Simulation summary

regular Al–O bond near the Al2O3/As-terminated In0.5Ga0.5As(001) interface, 1.0 Å into the amorphous Al2O3 from interface 1, the upper As-terminated (001) face of In0.5Ga0.5As against Al2O3, total charge 0, reaction: Al-O + NH3 → Al-NH2 + H-O
functional: r²SCAN+rVV10
remark: one path at one site in one model; the bonds that change differ from those named; an end point may not be fully relaxed; the products have a lower arrangement; not checked against measurements
final-state energy relative to the isolated neutral site and gas-phase NH3: 1.58 eV